{"compound": "the reaction Cu(acac)2* → Cu(CH3C(O)CHC(CH2)O)(acac)* + H* on Al-terminated θ-CuAl2(001) precovered with 5.5 C2H5 per nm²", "system": "1.83 nm² cell, acac: acetylacetonate", "method": "harmonic transition-state theory on rev-vdW-DF2", "remark": "this method missed its lab check on clean surfaces' barriers; the surface itself rearranges; the layer rearranges into a higher form than its reference, and a lower one may exist; an adsorbed state may be short-lived; it may split as it lands; may be too fast, as any rise to the separated fragments isn't counted", "log10 k_f(200 °C) in s⁻¹": 1.9, "log10 k_f(300 °C) in s⁻¹": 3.9, "log10 k_f(400 °C) in s⁻¹": 5.3}